Simulation summary

the reaction cyclo[CCCH2CH2CHCHCH2CH]* → cyclo[CCCH2CHCHCHCH2CH]* + H* on Rh(211) | harmonic transition-state theory on RPBE//rev-vdW-DF2 | log10 k_fwd (s⁻¹) at 200 °C: 6.3 | log10 k_fwd (s⁻¹) at 300 °C: 7.4 | log10 k_fwd (s⁻¹) at 400 °C: 8.3 | log10 of the reverse reaction rate per site in s⁻¹ at unit coverages and 300 °C: 6.2
the reaction CH3O* → HCHO* + H* on Al-terminated Al3Ta(110) | harmonic transition-state theory on rev-vdW-DF2 (remark: this method missed its lab check on barriers) | log10 k_fwd (s⁻¹) at 200 °C: -6.5 | log10 k_fwd (s⁻¹) at 300 °C: -3.3 | log10 k_fwd (s⁻¹) at 400 °C: -1.0 | log10 of the reverse reaction rate per site in s⁻¹ at unit coverages and 300 °C: 7.3
Mo(NH)(ad) → MoN(ad) + H(ad) on β-Mo2N(001) (Mo/N-terminated) | harmonic transition-state theory on r2SCAN+rVV10//rev-vdW-DF2 (remark: the same calculation in rev-vdW-DF2 missed its lab check on barriers; the program warned about an electronic state) | log10 k_fwd (s⁻¹) at 200 °C: 3.5 | log10 k_fwd (s⁻¹) at 300 °C: 5.1 | log10 k_fwd (s⁻¹) at 400 °C: 6.3
Si(CH3)2(CHCH2)* fragmentation step giving Si(CH3)(CHCH2)* + CH3* on an Cu(111) slab | harmonic transition-state theory on optB88-vdW//rev-vdW-DF2 (remark: the same calculation in rev-vdW-DF2 missed its lab check on barriers) | log10 k_fwd (s⁻¹) at 200 °C: -1.8 | log10 k_fwd (s⁻¹) at 300 °C: 0.8 | log10 k_fwd (s⁻¹) at 400 °C: 2.7 | log10 of the reverse reaction rate per site in s⁻¹ at unit coverages and 300 °C: 9.3
reaction Al(EtCp)Cl* → AlCl* + (EtCp)* on Al/Co-terminated CoAl(110) | harmonic transition-state theory on optB88-vdW//rev-vdW-DF2 (remark: the same calculation in rev-vdW-DF2 missed its lab check on barriers) | log10 k_fwd (s⁻¹) at 200 °C: 8.2 | log10 k_fwd (s⁻¹) at 300 °C: 9.1 | log10 k_fwd (s⁻¹) at 400 °C: 9.7 | log10 of the reverse reaction rate per site in s⁻¹ at unit coverages and 300 °C: 8.5
bond scission of adsorbed SiBrCH3 that gives CH3* and SiBr* on the Si-terminated (10-12) surface of TaSi2 | harmonic transition-state theory on r2SCAN+rVV10//rev-vdW-DF2 (remark: the same calculation in rev-vdW-DF2 missed its lab check on barriers; a lower path, on which other bonds change too, may exist) | log10 k_fwd (s⁻¹) at 200 °C: -1.6 | log10 k_fwd (s⁻¹) at 300 °C: 0.9 | log10 k_fwd (s⁻¹) at 400 °C: 2.7 | log10 of the reverse reaction rate per site in s⁻¹ at unit coverages and 300 °C: -2.6
CH2OH* fragmentation step giving CH2* + OH* on an Ru(0001) slab | harmonic transition-state theory on r2SCAN+rVV10//rev-vdW-DF2 (remark: the same calculation in rev-vdW-DF2 missed its lab check on barriers) | log10 k_fwd (s⁻¹) at 200 °C: 8.0 | log10 k_fwd (s⁻¹) at 300 °C: 9.0 | log10 k_fwd (s⁻¹) at 400 °C: 9.7 | log10 of the reverse reaction rate per site in s⁻¹ at unit coverages and 300 °C: -1.3
reaction Mo(CH2CHCH2)Cp(CO)2* → MoCp(CO)2* + CH2CHCH2* on Mo(110) precovered with 4.6 H per nm², supercell area of 1.75 nm² | harmonic transition-state theory on optB88-vdW//rev-vdW-DF2 (remark: the same calculation in rev-vdW-DF2 missed its lab check on clean surfaces' barriers; a bond is so stretched that an adsorbate may be little more than its pieces; an adsorbed state may be short-lived; only an estimate, as no saddle converged; may be too fast, as any rise to the separated fragments isn't counted) | log10 k_fwd (s⁻¹) at 200 °C: 11.4 | log10 k_fwd (s⁻¹) at 300 °C: 11.6 | log10 k_fwd (s⁻¹) at 400 °C: 11.8
reaction Co(EtCp)* + O* → Co* + cyclo[C(CH2CH3)(O)CHCHCHCH]* on Co(0001) | harmonic transition-state theory on rev-vdW-DF2 (remark: this method missed its lab check on barriers; a lower path, on which other bonds change too, may exist) | log10(kf/s⁻¹) at 200 °C, per site at unit coverages: -8.3 | log10(kf/s⁻¹) at 300 °C, per site at unit coverages: -4.7 | log10(kf/s⁻¹) at 400 °C, per site at unit coverages: -2.2 | log10 of the reverse reaction rate per site in s⁻¹ at unit coverages and 300 °C: 6.8
the reaction SiH2Br* → SiHBr* + H* on Si-terminated C54-TiSi2(111) | harmonic transition-state theory on RPBE//rev-vdW-DF2 | log10 k_fwd (s⁻¹) at 200 °C: 11.0 | log10 k_fwd (s⁻¹) at 300 °C: 11.3 | log10 k_fwd (s⁻¹) at 400 °C: 11.5 | log10 of the reverse reaction rate per site in s⁻¹ at unit coverages and 300 °C: 9.5
the reaction Ir(EtCp)(cod)* → Ir(cod)* + (EtCp)* on Ir(111) precovered with 0.6 (EtCp) per nm², 1.61 nm² cell, cod: 1,5-cyclooctadiene | harmonic transition-state theory on RPBE//rev-vdW-DF2 (remark: a lower path, on which other bonds change too, may exist; the saddle is mainly another motion than the bond's breaking; may be too fast, as any rise to the separated fragments isn't counted; the reactant is unbound in this method, so this means little) | log10 k_fwd (s⁻¹) at 200 °C: -0.9 | log10 k_fwd (s⁻¹) at 300 °C: 1.5 | log10 k_fwd (s⁻¹) at 400 °C: 3.3
the reaction CHCHCHCHC* + O* → CHCCHCHC* + OH* on W(110) | harmonic transition-state theory on optB88-vdW//rev-vdW-DF2 (remark: the same calculation in rev-vdW-DF2 missed its lab check on barriers) | log10(kf/s⁻¹) at 200 °C, per site at unit coverages: -2.7 | log10(kf/s⁻¹) at 300 °C, per site at unit coverages: 0.1 | log10(kf/s⁻¹) at 400 °C, per site at unit coverages: 2.0 | log10 of the reverse reaction rate per site in s⁻¹ at unit coverages and 300 °C: 4.3